Computed values

LDA run on Mg4CuSi (space group I422) finished: heat of formation = -0.10 eV per atom
PBEsol+DMFT run on VCr3 (space group Immm, no. 71) finished: max. long-lived d moment (PM state) = 0.111 μ_B, maximum short-time (τ = 0) d-shell moment = 1.955 μ_B, mass enhancement m*/m = 1.229
AM05 run on LiCd2InTe4 (space group I-42m, no. 121) finished: mean atomic volume = 33.9 Å³/atom
SOGGA11 run on Hf8CuRuRh2 (space group I4/mmm, no. 139) finished: DOS within ~0.4 eV of EF = 0.840 states/eV per atom